Simulation summary

Within DFT (r2SCAN), AuIn3As2Te2 in P-4m2 (in the AgIn3As2Te2 lattice) is found to have a lowest optical phonon frequency at Γ (imaginary shown as negative) of 16.04 cm⁻¹.
Within PET-OMAD-S (machine-learned potential), In4AlPAs4 in I-4m2 is found to have a lowest optical phonon frequency at Γ (imaginary shown as negative) of 44.86 cm⁻¹, an isotropic average of the lattice thermal conductivity tensor at 300 K of 13.93 W m⁻¹ K⁻¹, a lattice thermal conductivity perpendicular to the c axis at 300 K of 16.05 W m⁻¹ K⁻¹ and a directionally averaged lattice thermal conductivity at 300 K without isotope scattering of 13.95 W m⁻¹ K⁻¹.
Within DFT (PBEsol), K2BaPtO4 in I-4m2 is found to have a lowest optical phonon frequency at Γ (imaginary shown as negative) of 76.25 cm⁻¹.
Within EAM (force field), Zr2WTa3 in R-3m (remark: doubtful: it relaxed to a cell whose proportions differ from the given one's by over 8%) is found to have a lowest optical phonon frequency at Γ (imaginary shown as negative) of 42.93 cm⁻¹.
Within PET-MAD-S 1.6+D3(BJ) (machine-learned potential), ordered InP0.6As0.4 in Imm2 is found to have a lowest optical phonon frequency at Γ (imaginary shown as negative) of 47.72 cm⁻¹, an isotropic average of the lattice thermal conductivity tensor at 300 K of 26.67 W m⁻¹ K⁻¹ and a directionally averaged lattice thermal conductivity at 300 K without isotope scattering of 26.73 W m⁻¹ K⁻¹.
Within hybrid DFT (HSE06), ZrNbGe2Sb2 in P4mm (-1% biaxial strain in the (001) plane) is found to have a lowest optical phonon frequency at Γ (imaginary shown as negative) of 107.1 cm⁻¹.
Within DFT (r2SCAN), Al7N4Sb3 in R3m is found to have a lowest optical phonon frequency at Γ (imaginary shown as negative) of -32.18 cm⁻¹.
Within DFT (PBEsol), SnSi3O8 in P-4 is found to have a lowest optical phonon frequency at Γ (imaginary shown as negative) of 17.78 cm⁻¹, a mean electronic dielectric constant ε∞ of 2.466, a mean long-wavelength refractive index of 1.571 and a Δn (ne − no) of 0.035.
Within DFT (PBEsol), Mn2NiPt9 in P-3m1 (+0.8% biaxial strain in the (0001) plane) is found to have a lowest optical phonon frequency at Γ (imaginary shown as negative) of 74.97 cm⁻¹.
FeC2N2SeS in Cm was studied in rVV10 (remark: not the ground state), where its lowest optical phonon frequency at Γ (imaginary shown as negative) equals 85.83 cm⁻¹.
Ti2TaAlC2 in P3m1 was studied in DFT (PBEsol), where its lowest optical phonon frequency at Γ (imaginary shown as negative) equals 60.24 cm⁻¹, its basal-plane resistivity due to electron-phonon scattering at 300 K equals 26.10 μΩ-cm, its 300 K lattice-scattering resistivity along c equals 75.83 μΩ-cm, its electron-phonon interaction constant lambda equals 0.215 and its electron mean free path at 300 K equals 10.50 nm.
EuPd2Pt2Ag in Imm2 was studied in SevenNet-0 (machine-learned potential), where its lowest optical phonon frequency at Γ (imaginary shown as negative) equals 42.19 cm⁻¹.
In4NAs3 in P3m1 (in the In4NP3 lattice) was studied in DFT (r2SCAN), where its lowest optical phonon frequency at Γ (imaginary shown as negative) equals 23.43 cm⁻¹.
Within DFT (PBEsol), iron monoaluminide in Imma (at a pressure of 4 GPa) is found to have a lowest optical phonon frequency at Γ (imaginary shown as negative) of 130.2 cm⁻¹.
Within PET-OMAD-S (machine-learned potential), Ta2Co in I4/mcm (+2% biaxial strain in the (110) plane, other dimensions held) is found to have a lowest optical phonon frequency at Γ (imaginary shown as negative) of 85.46 cm⁻¹.
RuCuAl2 in Fm-3m was studied in PET-OMat-S (machine-learned potential), where its lowest optical phonon frequency at Γ (imaginary shown as negative) equals 154.2 cm⁻¹.
CdAlSbSe in R3m (-3% biaxial strain in the (0001) plane, other dimensions held) was studied in optB88-vdW, where its lowest optical phonon frequency at Γ (imaginary shown as negative) equals 39.02 cm⁻¹.
Within r2SCAN+D3(BJ)-ATM, KRhS2 in P-3m1 is found to have a lowest optical phonon frequency at Γ (imaginary shown as negative) of 110.1 cm⁻¹, a mean electronic dielectric constant ε∞ of 8.509 and a mean long-wavelength refractive index of 2.917.
MgAg2SnTe4 in I-4 (-2.4% uniaxial deformation along [100]) was studied in MACE-MPA-0 (machine-learned potential), where its lowest optical phonon frequency at Γ (imaginary shown as negative) equals 30.46 cm⁻¹.
WZn2Ga in P4/mmm was studied in PET-OMat-S (machine-learned potential), where its lowest optical phonon frequency at Γ (imaginary shown as negative) equals 120.3 cm⁻¹.
Within SevenNet-l3i5+D3(BJ) (machine-learned potential), CsGaSbH in P3m1 is found to have a lowest optical phonon frequency at Γ (imaginary shown as negative) of 57.11 cm⁻¹.
Within DFT (PBEsol), In3GaAlSb5 in R3m is found to have a lowest optical phonon frequency at Γ (imaginary shown as negative) of 26.35 cm⁻¹, an isotropic average of the lattice thermal conductivity tensor at 300 K of 8.757 W m⁻¹ K⁻¹, a lattice thermal conductivity perpendicular to the c axis at 300 K of 9.882 W m⁻¹ K⁻¹, a lattice thermal conductivity κL along c at 300 K of 6.507 W m⁻¹ K⁻¹ and a directionally averaged lattice thermal conductivity at 300 K without isotope scattering of 8.823 W m⁻¹ K⁻¹.
Within DFT (PBEsol), PbGe5Si2 in P3m1 is found to have a lowest optical phonon frequency at Γ (imaginary shown as negative) of 29.56 cm⁻¹.
Sc2In2GaN5 in R-3m was studied in PET-OMAD-S (machine-learned potential), where its lowest optical phonon frequency at Γ (imaginary shown as negative) equals 77.42 cm⁻¹, its isotropic average of the lattice thermal conductivity tensor at 300 K equals 6.199 W m⁻¹ K⁻¹, its lattice thermal conductivity perpendicular to the c axis at 300 K equals 6.902 W m⁻¹ K⁻¹, its lattice thermal conductivity κL along c at 300 K equals 4.795 W m⁻¹ K⁻¹ and its directionally averaged lattice thermal conductivity at 300 K without isotope scattering equals 6.215 W m⁻¹ K⁻¹.